Calculated properties

| Formula | Symmetry | Theory | Remark | Result |
|---|---|---|---|---|
| LaAgP2Se6 | P-31c | r2SCAN+rVV10 | - | band gap pressure coefficient -43.8 meV/GPa; calculated band gap volume deformation potential 0.92 eV; calculated rate of change of the minimum vertical gap with the natural logarithm of volume 1.01 eV; bulk modulus of elasticity 21.0 GPa |
| Ca2LaAgSe4 | P2/m | r2SCAN+rVV10 | - | band gap pressure coefficient -52.8 meV/GPa; calculated band gap volume deformation potential 3.00 eV; calculated rate of change of the minimum vertical gap with the natural logarithm of volume 2.39 eV; bulk modulus of elasticity 56.9 GPa |
| LaNb(PO4)2(SO4) | Cc | r2SCAN | - | band gap pressure coefficient 36.3 meV/GPa; calculated band gap volume deformation potential -2.25 eV; calculated rate of change of the minimum vertical gap with the natural logarithm of volume -2.25 eV; bulk modulus of elasticity 61.9 GPa |
| K3GaTe3 | P21/c | r2SCAN+rVV10 | - | band gap pressure coefficient -42.6 meV/GPa; calculated band gap volume deformation potential 0.60 eV; calculated rate of change of the minimum vertical gap with the natural logarithm of volume 1.94 eV; bulk modulus of elasticity 14.1 GPa |
| BaAg2Nb2O7 | Imm2 | r2SCAN | - | band gap pressure coefficient 9.6 meV/GPa; calculated band gap volume deformation potential -1.11 eV; calculated rate of change of the minimum vertical gap with the natural logarithm of volume -1.11 eV; bulk modulus of elasticity 115 GPa |
| BiInTeO6 | P-31c | r2SCAN | - | band gap pressure coefficient 15.5 meV/GPa; calculated band gap volume deformation potential -2.03 eV; calculated rate of change of the minimum vertical gap with the natural logarithm of volume -1.63 eV; bulk modulus of elasticity 131 GPa |
| Ba3Mg2Cu2P4 | P-3m1 | r2SCAN | - | band gap pressure coefficient -22.5 meV/GPa; calculated band gap volume deformation potential 1.33 eV; calculated rate of change of the minimum vertical gap with the natural logarithm of volume 0.34 eV; bulk modulus of elasticity 59.1 GPa |
| Ba2P2S6 (barium hexathiohypodiphosphate) | P21/c | r2SCAN+rVV10 | - | band gap pressure coefficient 47.2 meV/GPa; calculated band gap volume deformation potential -1.25 eV; calculated rate of change of the minimum vertical gap with the natural logarithm of volume -1.25 eV; bulk modulus of elasticity 26.5 GPa |
| NiPSe3 (nickel phosphorus triselenide) | R-3 | r2SCAN+rVV10 | - | band gap pressure coefficient -53.0 meV/GPa; calculated band gap volume deformation potential 1.42 eV; calculated rate of change of the minimum vertical gap with the natural logarithm of volume 1.56 eV; d ln M/d ln V 0.15; bulk modulus of elasticity 26.7 GPa |
| CsGdSiS4 | P212121 | r2SCAN+rVV10 | - | band gap pressure coefficient 24.6 meV/GPa; calculated band gap volume deformation potential -0.67 eV; calculated rate of change of the minimum vertical gap with the natural logarithm of volume -0.74 eV; d ln M/d ln V 0.00; bulk modulus of elasticity 27.0 GPa |
| FeIn2Te3Se | P1 | r2SCAN+rVV10 | - | band gap pressure coefficient -18.2 meV/GPa; calculated band gap volume deformation potential 0.55 eV; calculated rate of change of the minimum vertical gap with the natural logarithm of volume -0.03 eV; d ln M/d ln V 0.11; bulk modulus of elasticity 30.0 GPa |
| NiNb2O6 | P-1 | r2SCAN+U | - | band gap pressure coefficient -44.0 meV/GPa; calculated band gap volume deformation potential 4.23 eV; calculated rate of change of the minimum vertical gap with the natural logarithm of volume 3.89 eV; d ln M/d ln V -0.02; bulk modulus of elasticity 96.1 GPa |
| CuAlGeS4 | I-4 | r2SCAN | - | band gap pressure coefficient 8.6 meV/GPa; calculated band gap volume deformation potential -0.43 eV; calculated rate of change of the minimum vertical gap with the natural logarithm of volume -0.77 eV; bulk modulus of elasticity 50.4 GPa |
| Ca2InSbO6 | C2/m | r2SCAN | - | band gap pressure coefficient 64.1 meV/GPa; calculated band gap volume deformation potential -10.1 eV; calculated rate of change of the minimum vertical gap with the natural logarithm of volume -8.76 eV; bulk modulus of elasticity 158 GPa |
| CsSmCdTe3 | Cmcm | r2SCAN+rVV10 | 4f levels left out | band gap pressure coefficient -107 meV/GPa; calculated band gap volume deformation potential 2.15 eV; calculated rate of change of the minimum vertical gap with the natural logarithm of volume 1.04 eV; bulk modulus of elasticity 20.0 GPa |
| Li4P2S6 | P-3m1 | r2SCAN | - | band gap pressure coefficient -5.7 meV/GPa; calculated band gap volume deformation potential 0.21 eV; calculated rate of change of the minimum vertical gap with the natural logarithm of volume -0.06 eV; bulk modulus of elasticity 36.6 GPa |
| RbC2N7O6 | P-1 | r2SCAN | - | band gap pressure coefficient -151 meV/GPa; calculated band gap volume deformation potential 1.60 eV; calculated rate of change of the minimum vertical gap with the natural logarithm of volume 2.00 eV; bulk modulus of elasticity 10.6 GPa |
| HfSe2S | P21/m | r2SCAN+rVV10 | - | band gap pressure coefficient -91.4 meV/GPa; calculated band gap volume deformation potential 3.41 eV; calculated rate of change of the minimum vertical gap with the natural logarithm of volume 4.09 eV; bulk modulus of elasticity 37.3 GPa |
| Ga2Al4O9 | P-3c1 | r2SCAN | - | band gap pressure coefficient 47.7 meV/GPa; calculated band gap volume deformation potential -11.9 eV; calculated rate of change of the minimum vertical gap with the natural logarithm of volume -12.0 eV; bulk modulus of elasticity 249 GPa |
| Sr2Co(SeO3)2Cl2 | P21/c | r2SCAN+U | - | band gap pressure coefficient -3.5 meV/GPa; calculated band gap volume deformation potential 0.20 eV; calculated rate of change of the minimum vertical gap with the natural logarithm of volume 0.00 eV; d ln M/d ln V -0.01; bulk modulus of elasticity 58.2 GPa |
| YMoN3 | Cmcm | r2SCAN | - | band gap pressure coefficient -6.6 meV/GPa; calculated band gap volume deformation potential 0.99 eV; calculated rate of change of the minimum vertical gap with the natural logarithm of volume 2.04 eV; bulk modulus of elasticity 151 GPa |
| C2H4N12 | P21/c | r2SCAN+rVV10 | - | band gap pressure coefficient -111 meV/GPa; calculated band gap volume deformation potential 1.61 eV; bulk modulus of elasticity 14.5 GPa |
| MgFeAlO4 | P4122 | r2SCAN+U | - | band gap pressure coefficient -3.2 meV/GPa; calculated band gap volume deformation potential 0.60 eV; calculated rate of change of the minimum vertical gap with the natural logarithm of volume 0.44 eV; d ln M/d ln V 0.02; bulk modulus of elasticity 187 GPa |
| MgNiO2 | R-3m | r2SCAN+U | - | band gap pressure coefficient 8.0 meV/GPa; calculated band gap volume deformation potential -1.52 eV; calculated rate of change of the minimum vertical gap with the natural logarithm of volume -1.58 eV; d ln M/d ln V 0.00; bulk modulus of elasticity 189 GPa |